Relaxed structures from a DFT study of As on N's site at the perfect screw dislocation in BN (F-43m)

They can include metastable forms and reference structures, such as a clean host or a free molecule. Learned potentials proposed many of the starting structures, and made any amorphous part.

Carriers that the clean core traps (288 B and 288 N atoms, charge -1, net moment 1 μB), relaxed in r2SCAN:
576
Lattice="13.5706 -12.5353 1.2763 13.1723 12.5353 -1.2763 0 0 10.2107" pbc="T T T"
N 7.884 5.996 -0.607
B 9.376 6.502 -0.48
N 9.378 8.049 -0.456
N 10.878 3.887 -0.355
N 16.784 6.029 -0.356
B 18.265 6.557 -0.43
N 15.317 3.931 -0.273
B 12.353 4.42 -0.311
B 16.787 4.469 -0.327
N 12.347 5.983 -0.335
B 13.82 6.52 -0.31
N 13.814 8.083 -0.284
B 10.853 8.579 -0.339
B 15.283 8.622 -0.276
N 10.851 10.133 -0.252
N 13.874 1.823 -0.157
B 15.33 2.365 -0.191
N 15.264 10.188 -0.197
B 12.303 10.678 -0.168
N 12.475 -0.291 0.029
B 9.503 0.192 0.005
B 25.087 0.222 0.014
B 2.739 0.284 0.026
B 13.914 0.253 -0.019
B 16.921 -1.806 0.188
N 8.154 -0.387 0.245
B 7.045 0.39 0.244
N 2.706 1.851 0.169
N 11.048 -2.401 0.252
B 4.16 2.397 0.251
N 4.159 3.954 0.339
N 9.575 -4.485 0.456
B 19.948 -3.894 0.506
N 19.945 -2.335 0.455
B 8.085 -1.855 0.486
N 7.129 1.872 0.497
B 22.014 2.332 0.496
N 22.011 3.897 0.518
B 5.637 4.479 0.455
B 7.131 6.539 0.6
B 6.576 -3.896 0.769
N 6.573 -2.335 0.819
B 21.458 -1.853 0.788
N 20.501 1.876 0.784
B 8.645 2.332 0.785
N 8.64 3.896 0.76
B 19.009 4.479 0.821
N 10.122 5.971 0.843
N 19.012 6.031 0.799
N 5.088 -4.417 0.867
N 17.531 3.953 0.937
B 10.128 4.412 0.863
B 11.601 6.5 0.92
B 16.039 6.544 0.943
N 11.599 8.059 0.948
N 21.528 -0.388 1.032
B 20.416 0.391 1.032
B 17.534 2.394 1.025
N 13.102 3.905 0.997
B 14.571 4.444 0.993
N 14.565 6.007 0.966
N 16.032 8.108 0.967
B 13.067 8.598 1.004
B 3.55 -1.806 1.087
N 11.66 1.797 1.077
N 16.078 1.851 1.107
B 13.118 2.338 1.078
N 13.054 10.161 1.084
B 14.508 10.705 1.122
N 25.848 -0.292 1.247
B 16.11 0.283 1.25
N 10.292 -0.321 1.34
N 14.667 -0.263 1.297
N 3.493 -0.234 1.256
N 19.058 -0.21 1.281
B 11.716 0.223 1.263
B 22.873 0.19 1.275
B 0.543 0.253 1.295
B 4.922 0.319 1.335
B 14.707 -1.831 1.429
N 11.859 -10.739 1.476
B 13.316 -10.197 1.475
B 13.265 -3.938 1.548
N 13.251 -2.374 1.468
N 17.686 -2.326 1.543
B 10.298 -1.879 1.525
N 4.907 1.879 1.525
N 13.3 -8.63 1.555
B 14.769 -8.091 1.56
N 14.763 -6.528 1.586
B 11.799 -6.035 1.633
B 16.237 -5.99 1.609
N 11.796 -4.476 1.604
N 16.23 -4.428 1.585
B 17.708 -3.894 1.625
B 19.156 -1.788 1.568
N 22.798 1.778 1.608
B 10.325 -8.124 1.691
N 10.32 -6.563 1.71
N 8.839 -2.421 1.704
B 6.37 2.412 1.705
N 19.211 -6.505 1.754
B 8.83 -3.949 1.776
N 6.386 3.95 1.779
N 20.703 -4.443 1.868
B 7.883 4.442 1.948
B 21.254 4.441 1.882
N 7.884 5.996 1.945
B 7.329 -5.997 1.953
N 7.331 -4.442 1.96
B 22.202 -3.949 2.053
N 22.213 -2.423 2.124
B 19.745 2.411 2.125
N 19.757 3.952 2.051
B 9.376 6.502 2.073
B 18.265 6.557 2.123
N 9.378 8.049 2.097
B 4.337 -3.895 2.203
N 9.427 1.779 2.223
N 10.878 3.887 2.198
B 12.353 4.42 2.241
B 16.787 4.469 2.226
N 12.347 5.983 2.218
N 16.784 6.029 2.197
B 13.82 6.52 2.243
B 10.853 8.579 2.213
N 4.316 -2.326 2.284
B 23.67 -1.88 2.304
B 5.785 -1.79 2.256
N 18.279 1.878 2.304
B 10.893 2.315 2.277
N 15.317 3.931 2.279
N 13.814 8.083 2.269
B 15.283 8.622 2.276
N 10.851 10.133 2.301
N 13.874 1.823 2.396
B 15.33 2.365 2.361
N 15.264 10.188 2.356
B 12.303 10.678 2.384
N 1.298 -0.263 2.531
N 23.666 -0.322 2.491
N 5.69 -0.207 2.542
B 13.914 0.253 2.534
B 18.295 0.315 2.492
N 12.475 -0.291 2.582
N 16.862 -0.235 2.571
B 9.503 0.192 2.557
B 25.087 0.222 2.566
B 2.739 0.284 2.578
N 14.073 -10.712 2.709
B 15.528 -10.169 2.744
N 15.461 -2.348 2.749
B 12.501 -1.857 2.721
B 16.921 -1.806 2.741
N 2.706 1.851 2.721
B 11.09 -10.221 2.829
N 15.515 -8.604 2.826
N 14.011 -4.452 2.836
B 15.481 -3.913 2.828
N 11.048 -2.401 2.805
N 8.154 -0.387 2.797
B 7.045 0.39 2.796
B 4.16 2.397 2.804
N 11.076 -8.649 2.908
B 12.55 -8.116 2.864
B 16.985 -8.065 2.879
N 12.545 -6.552 2.888
N 16.983 -6.506 2.908
B 14.018 -6.015 2.862
B 11.051 -3.956 2.892
N 4.159 3.954 2.892
B 9.574 -6.034 3.033
B 18.464 -5.977 2.982
N 9.575 -4.485 3.008
N 18.459 -4.418 2.961
N 19.945 -2.335 3.008
B 8.085 -1.855 3.038
N 7.129 1.872 3.05
B 22.014 2.332 3.048
B 5.637 4.479 3.008
B 19.948 -3.895 3.059
N 22.011 3.897 3.071
N 8.083 -6.538 3.161
B 7.131 6.539 3.153
B 6.576 -3.896 3.322
B 21.458 -1.853 3.341
N 20.501 1.876 3.337
B 8.645 2.332 3.337
N 8.64 3.896 3.313
N 5.088 -4.417 3.42
N 6.573 -2.335 3.371
B 10.128 4.412 3.415
B 19.009 4.478 3.374
N 10.122 5.971 3.396
N 19.012 6.031 3.352
N 17.531 3.953 3.49
B 14.571 4.444 3.545
N 14.565 6.007 3.519
B 11.601 6.5 3.472
B 16.039 6.544 3.496
N 11.599 8.059 3.501
N 16.032 8.108 3.519
B 3.55 -1.806 3.639
N 21.527 -0.388 3.584
B 20.416 0.39 3.584
N 11.66 1.797 3.63
B 13.118 2.338 3.631
B 17.534 2.394 3.578
N 13.102 3.905 3.55
B 13.067 8.598 3.557
N 13.054 10.161 3.637
N 16.078 1.851 3.66
B 14.508 10.705 3.675
N 25.848 -0.292 3.8
N 3.493 -0.234 3.809
N 19.058 -0.21 3.834
B 11.716 0.223 3.816
B 22.873 0.19 3.827
B 0.543 0.253 3.848
B 16.11 0.283 3.803
N 10.292 -0.321 3.892
N 14.667 -0.263 3.85
B 4.922 0.319 3.888
N 11.86 -10.738 4.029
B 13.316 -10.197 4.028
N 13.252 -2.374 4.02
B 14.707 -1.831 3.982
N 13.3 -8.63 4.108
B 14.769 -8.091 4.113
N 14.763 -6.528 4.139
N 16.23 -4.428 4.138
B 13.265 -3.938 4.101
N 17.686 -2.326 4.096
B 10.298 -1.879 4.078
B 19.157 -1.788 4.121
N 4.907 1.879 4.077
B 10.325 -8.124 4.244
B 11.799 -6.035 4.186
B 16.237 -5.99 4.162
N 11.796 -4.476 4.157
B 17.708 -3.894 4.178
N 22.798 1.778 4.161
N 10.32 -6.563 4.263
N 19.211 -6.505 4.306
B 8.83 -3.949 4.328
N 8.839 -2.421 4.257
B 6.37 2.412 4.258
N 6.386 3.95 4.331
N 20.703 -4.443 4.421
B 21.254 4.441 4.435
B 7.329 -5.997 4.505
N 7.331 -4.442 4.513
B 7.883 4.442 4.501
N 7.884 5.996 4.498
B 22.202 -3.949 4.605
N 19.757 3.952 4.604
B 9.376 6.502 4.625
N 9.378 8.049 4.649
N 22.212 -2.423 4.676
B 19.745 2.411 4.678
N 16.784 6.029 4.75
B 18.265 6.557 4.675
B 4.337 -3.895 4.755
N 4.316 -2.326 4.837
B 5.785 -1.79 4.809
N 9.427 1.779 4.776
B 10.893 2.315 4.83
N 10.878 3.887 4.751
N 15.317 3.931 4.832
B 12.353 4.42 4.794
B 16.787 4.469 4.778
N 12.347 5.983 4.77
B 13.82 6.52 4.796
N 13.814 8.083 4.822
B 10.853 8.579 4.766
B 15.283 8.622 4.829
B 23.67 -1.88 4.856
N 13.874 1.823 4.949
N 18.279 1.877 4.857
B 15.33 2.365 4.914
N 10.851 10.133 4.853
N 15.264 10.188 4.908
B 12.303 10.678 4.937
N 23.666 -0.322 5.043
B 18.295 0.315 5.045
N 1.298 -0.263 5.084
N 12.475 -0.291 5.134
N 5.69 -0.207 5.095
N 16.862 -0.235 5.124
B 9.503 0.192 5.11
B 25.087 0.222 5.119
B 2.739 0.284 5.131
B 13.914 0.253 5.087
N 14.073 -10.712 5.262
B 15.528 -10.169 5.297
N 15.461 -2.348 5.301
B 12.501 -1.857 5.274
B 16.921 -1.806 5.293
B 7.045 0.39 5.349
N 2.706 1.851 5.274
B 11.09 -10.221 5.382
N 15.515 -8.604 5.378
B 12.55 -8.116 5.417
B 16.985 -8.065 5.432
N 12.545 -6.552 5.44
B 14.018 -6.015 5.415
N 14.011 -4.452 5.388
B 11.051 -3.956 5.445
B 15.481 -3.913 5.381
N 11.048 -2.401 5.357
N 8.154 -0.387 5.35
B 4.16 2.397 5.356
N 4.159 3.954 5.444
N 11.076 -8.649 5.461
N 16.983 -6.506 5.461
B 18.464 -5.977 5.535
N 18.459 -4.418 5.513
B 9.574 -6.034 5.586
N 9.575 -4.485 5.561
B 19.948 -3.895 5.611
N 19.945 -2.336 5.561
B 8.085 -1.855 5.591
N 7.129 1.872 5.602
B 22.014 2.331 5.601
N 22.011 3.897 5.624
B 5.637 4.479 5.561
N 8.083 -6.538 5.713
B 7.131 6.539 5.705
B 6.576 -3.896 5.874
N 6.573 -2.335 5.924
B 21.458 -1.853 5.893
N 20.501 1.875 5.89
B 8.645 2.332 5.89
N 8.64 3.896 5.865
B 19.009 4.478 5.927
N 10.122 5.971 5.949
N 19.012 6.031 5.904
N 5.088 -4.417 5.973
N 17.531 3.953 6.043
B 10.128 4.412 5.968
B 11.601 6.5 6.025
B 16.039 6.544 6.048
N 21.527 -0.389 6.137
B 20.416 0.39 6.139
B 17.534 2.394 6.131
N 13.102 3.905 6.103
B 14.571 4.444 6.098
N 14.565 6.007 6.072
N 11.599 8.059 6.054
N 16.032 8.108 6.072
B 13.067 8.598 6.109
B 3.55 -1.806 6.192
N 11.66 1.797 6.183
N 16.078 1.851 6.213
B 13.118 2.338 6.183
N 13.054 10.161 6.19
B 14.508 10.705 6.228
N 10.292 -0.321 6.445
N 14.667 -0.263 6.403
N 25.848 -0.292 6.353
N 3.493 -0.234 6.362
N 19.058 -0.21 6.387
B 11.716 0.223 6.369
B 22.872 0.19 6.38
B 0.543 0.253 6.4
B 4.922 0.319 6.44
B 16.11 0.283 6.355
B 14.707 -1.831 6.535
N 11.859 -10.738 6.582
B 13.316 -10.197 6.58
N 13.251 -2.374 6.573
N 17.686 -2.327 6.648
B 10.298 -1.879 6.631
N 4.907 1.879 6.63
N 13.3 -8.63 6.661
B 14.769 -8.091 6.665
N 14.763 -6.528 6.691
B 11.799 -6.035 6.738
B 16.237 -5.99 6.714
N 11.796 -4.476 6.71
N 16.23 -4.428 6.69
B 13.265 -3.938 6.654
B 17.708 -3.894 6.73
B 19.156 -1.788 6.674
N 22.798 1.778 6.714
B 10.325 -8.124 6.796
N 10.32 -6.563 6.815
N 8.839 -2.421 6.809
B 6.37 2.412 6.811
N 19.211 -6.505 6.859
B 8.83 -3.949 6.881
N 6.386 3.95 6.884
N 20.703 -4.443 6.974
B 21.254 4.441 6.988
B 7.329 -5.997 7.058
N 7.331 -4.442 7.065
B 7.883 4.442 7.054
N 7.884 5.996 7.051
B 22.202 -3.949 7.158
N 22.212 -2.423 7.229
B 19.745 2.411 7.23
N 19.757 3.952 7.157
B 9.376 6.502 7.178
B 18.265 6.557 7.228
N 9.378 8.049 7.202
B 4.337 -3.895 7.308
N 9.427 1.779 7.329
N 10.878 3.887 7.303
B 12.353 4.42 7.347
B 16.787 4.469 7.331
N 12.347 5.983 7.323
N 16.784 6.029 7.302
B 13.82 6.52 7.348
B 10.853 8.579 7.319
N 4.316 -2.326 7.389
B 23.67 -1.88 7.409
B 5.785 -1.79 7.362
N 18.279 1.877 7.409
B 10.893 2.315 7.383
N 15.317 3.931 7.385
N 13.814 8.083 7.374
B 15.283 8.622 7.382
N 10.851 10.133 7.406
N 13.874 1.823 7.501
B 15.33 2.365 7.467
N 15.264 10.188 7.461
B 12.303 10.678 7.49
N 1.298 -0.263 7.636
N 23.666 -0.322 7.596
N 5.69 -0.207 7.647
B 13.914 0.253 7.639
B 18.295 0.315 7.598
N 12.475 -0.291 7.687
N 16.862 -0.235 7.676
B 9.503 0.192 7.663
B 25.087 0.222 7.672
B 2.739 0.284 7.684
N 14.073 -10.712 7.815
B 15.527 -10.169 7.849
B 12.501 -1.857 7.826
B 16.921 -1.806 7.846
N 2.706 1.851 7.826
B 11.09 -10.221 7.935
N 15.515 -8.604 7.931
N 14.011 -4.452 7.941
B 15.481 -3.913 7.933
N 11.048 -2.401 7.91
N 15.461 -2.348 7.854
N 8.154 -0.387 7.903
B 7.045 0.39 7.901
B 4.16 2.397 7.909
N 11.076 -8.649 8.014
B 12.55 -8.116 7.97
B 16.985 -8.065 7.985
N 12.545 -6.552 7.993
N 16.983 -6.506 8.013
B 14.018 -6.015 7.967
B 11.051 -3.956 7.997
N 4.159 3.954 7.997
B 9.574 -6.034 8.138
B 18.464 -5.977 8.088
N 9.575 -4.485 8.114
N 18.459 -4.418 8.066
N 19.945 -2.336 8.113
B 8.085 -1.855 8.143
B 5.637 4.479 8.113
B 19.948 -3.895 8.164
N 7.129 1.872 8.155
B 22.014 2.331 8.154
N 22.011 3.897 8.176
N 8.083 -6.538 8.266
B 7.131 6.539 8.258
B 6.576 -3.896 8.427
B 21.458 -1.853 8.446
N 20.501 1.876 8.442
B 8.645 2.332 8.443
N 8.64 3.896 8.418
N 5.088 -4.417 8.525
N 6.573 -2.335 8.476
B 10.128 4.412 8.521
B 19.009 4.479 8.479
N 10.122 5.971 8.501
N 19.012 6.031 8.457
N 17.531 3.953 8.595
N 14.565 6.007 8.624
B 11.601 6.5 8.578
B 16.039 6.544 8.601
N 11.599 8.059 8.606
N 16.032 8.108 8.625
B 3.55 -1.806 8.745
N 21.527 -0.389 8.69
B 20.415 0.39 8.691
N 11.66 1.797 8.735
B 13.118 2.338 8.736
B 17.534 2.394 8.683
N 13.102 3.905 8.656
B 14.571 4.444 8.651
B 13.067 8.598 8.662
N 13.054 10.161 8.743
N 16.078 1.851 8.766
B 14.508 10.705 8.78
N 25.848 -0.292 8.905
N 3.493 -0.234 8.914
N 19.058 -0.21 8.939
B 11.716 0.223 8.921
B 22.872 0.189 8.933
B 16.11 0.283 8.908
N 10.292 -0.321 8.998
N 14.667 -0.263 8.955
B 0.543 0.253 8.953
B 4.922 0.319 8.993
N 11.859 -10.739 9.134
B 13.316 -10.197 9.133
N 13.251 -2.374 9.126
B 14.707 -1.831 9.087
N 13.3 -8.63 9.214
B 14.769 -8.091 9.218
N 14.763 -6.528 9.244
N 16.23 -4.428 9.243
B 13.265 -3.938 9.206
N 17.686 -2.327 9.201
B 10.298 -1.879 9.183
B 19.156 -1.788 9.226
N 4.907 1.879 9.183
B 10.325 -8.124 9.349
B 11.799 -6.035 9.291
B 16.237 -5.99 9.267
N 11.796 -4.476 9.262
B 17.708 -3.894 9.283
N 22.798 1.778 9.266
N 10.32 -6.563 9.368
N 19.211 -6.505 9.412
B 8.83 -3.949 9.434
N 8.839 -2.421 9.362
B 6.37 2.412 9.363
N 6.386 3.95 9.437
N 20.703 -4.443 9.526
B 21.254 4.441 9.54
B 7.329 -5.997 9.611
N 7.331 -4.442 9.618
B 7.883 4.442 9.606
B 22.202 -3.949 9.711
N 19.757 3.952 9.709
N 22.213 -2.423 9.782
B 19.745 2.411 9.783
B 4.337 -3.895 9.861
N 4.316 -2.326 9.942
B 5.785 -1.79 9.914
N 9.427 1.779 9.881
B 10.893 2.315 9.935
B 23.67 -1.88 9.962
N 18.279 1.877 9.962
N 23.666 -0.322 10.148
N 1.298 -0.263 10.189
N 5.69 -0.207 10.2
N 16.862 -0.235 10.229
B 18.295 0.315 10.15
N 14.073 -10.712 10.367
B 15.527 -10.169 10.402
N 15.461 -2.348 10.407
B 12.501 -1.857 10.379
B 11.09 -10.222 10.488
N 15.515 -8.604 10.484
B 12.55 -8.116 10.523
B 16.985 -8.065 10.537
N 12.545 -6.552 10.546
B 14.018 -6.015 10.52
N 14.011 -4.452 10.494
B 15.481 -3.913 10.486
N 11.076 -8.649 10.566
N 16.983 -6.506 10.566
B 18.464 -5.977 10.64
N 18.459 -4.418 10.619
B 11.051 -3.956 10.55
B 9.574 -6.034 10.691
N 8.083 -6.538 10.819
